We ran PBE0-D3(BJ)//ωB97X-D3(BJ) (ωB97X-V for some structures) on the gas-phase protolysis WCl6 + CH3CH2OH → W(CH3CH2O)Cl5 + HCl (remark: the same calculation in ωB97M-V missed its lab check on activation energies; part of the path wasn't followed, so the barrier may be higher) and found that its enthalpy barrier at 298 K with respect to the free reactants on the singlet potential energy surface is 62.4 kJ mol⁻¹.

We ran r2SCAN on r2SCAN+rVV10 geometries on a surface Ti atom (bonded to 6 O; 1.5 Å below the adsorbate-free surface's top heavy atom) beside the adsorbed product of the step O-Ti(OMe)3* + H2O → O-Ti(OH)(OMe)2* + MeOH (earlier: Ti(OMe)4 monomer binds at O-H and loses OMe as MeOH) on hydroxylated anatase TiO2 (001) facet with 4.7 singly coordinated OH groups per nm² (adsorbed at a surface density of 0.78 × 10¹⁴ per cm²) (remark: the real surface's full reconstruction is left out; the product may have lower forms) and found that its ground-state q_Bader(Ti) is 2.32 e and its Bader charge on Ti in the core-hole state, including the charge of the hole is 2.12 e.

We ran r2SCAN molecular dynamics on one impact of a neutral 25 eV Ne atom on pristine Mo(110) (normally incident on a substrate at 0 K, aimed 0.1 Å off the outermost molybdenum atom, along a line 0.10 Å from top-layer molybdenum and 1.47 Å from molybdenum 2.1 Å beneath the top) (remark: one trajectory, not a mean) and found that its max. Ne depth relative to the highest host atom (positive below, negative above) is -1.24 Å, its distance of closest approach between the projectile and any Mo atom is 1.30 Å and its highest recoil energy among the slab's molybdenum atoms is 12.03 eV.

When C interstitial near the nitrided SiO2/4H-SiC interface on the polar faces (0.4 Å into the 4H-SiC from interface 1, the Si face, (0001), of 4H-SiC against nitrided SiO2, bonded to 4 Si at charge +2, bonded to 4 Si at charge -2) is calculated with r²SCAN (remark: one site in one model; the defect moves or rebonds away from this site; the same calculation in HSE06 missed its lab check), the thermodynamic charge-state transition energy (+1/0) measured from the valence band top of 4H-SiC is 0.96 eV, the thermodynamic charge-state transition energy (0/-1) measured from the valence band top of 4H-SiC is 1.75 eV and the thermodynamic charge-state transition energy (-1/-2) measured from the valence band top of 4H-SiC is 2.37 eV.

We ran PBEsol on HSE06 geometries on the Cu–Mg complex (Cu_Zn–Mg_Zn) in B4 ZnO (charge +1, spin 1, about C1 symmetry, nucleus: Mg with 4 O at 1.95 to 1.97 Å, part of the defect, 3.29 Å from the atom with the most spin) (remark: the isotropic part lacks core polarization) and found that its ²⁵Mg isotropic hyperfine coupling constant is 0.35 MHz and its anisotropic ²⁵Mg hyperfine coupling constant b (A∥ = a + 2b) is -0.09 MHz.

We ran binary-encounter-Bethe (BEB) theory on G0W0 levels//ωB97X-D3(BJ) on gaseous Ni(vtms)(CO)2 (name: dicarbonyl(vinyltrimethylsilane)nickel) (remark: not checked against measurements) and found that its maximum total electron-impact ionization cross section is 28.2 Å² and its electron energy at the ionization cross section maximum is 82 eV.

When CHCHCHCHCH* on Al-terminated NiAl(100) is calculated with r2SCAN+rVV10//rev-vdW-DF2 (remark: the same calculation in rev-vdW-DF2 missed its lab check), the reaction energy of formation from gaseous CH4 and gaseous H2 is 4.45 eV.

We ran r²SCAN on Si on Ba's site in rhombohedral BaTiO3 in R3m and found that its Bader charge of the Si atom in charge state +2 is 3.25 e and its Bader charge of the Si atom in charge state 0 is 1.75 e.